{"formula": "Ni7Pt", "sg": "P-6m2", "xc": "HSE06", "remark": "doubtful: the cell isn't fully relaxed", "magnetic moment [μB per atom]": 0.83}
{"formula": "Cu2Ge2SSe3", "sg": "Cmmm", "case": "on the lattice of Sn2Ge2SSe3", "xc": "r2SCAN", "mean distance to the nearest neighbour [Å]": 2.558, "mean distance from the Cu site to its 6 nearest neighbours [Å]": 2.844}
{"formula": "Pd5VTe", "sg": "P4/mmm", "case": "-0.75% uniaxial strain along [001]", "xc": "r2SCAN", "magnetic moment [μB per atom]": 0.00}
{"formula": "TaLuSe4", "sg": "P2/c", "case": "+5.4% shear strain between [001] and [010]", "xc": "HSE06", "electron effective mass [electron masses]": 1.17}
{"formula": "Hf2CAs", "sg": "P63/mmc", "case": "-1% biaxial strain in the (0001) plane", "xc": "HSE06", "theoretical band gap [eV]": 0.00}
{"formula": "C6H6IP", "sg": "P21/m", "case": "at 2 GPa", "xc": "r2SCAN+D3(BJ)-ATM", "electron effective mass [electron masses]": 1.04}
{"formula": "ZnAuLaCa", "sg": "F-43m", "xc": "PET-OMAD-S (machine-learned potential)", "lowest optical phonon at the zone centre (negative if imaginary) [cm⁻¹]": 65.67}
{"formula": "Zn2MgO3", "sg": "P3m1", "case": "+2.4% uniaxial strain along [11-20], other dimensions held", "xc": "rigid-ion Morse (force field)", "energy relative to the unstrained cell [meV/atom]": 4.030, "uniaxial stress, positive in tension [GPa]": 4.509}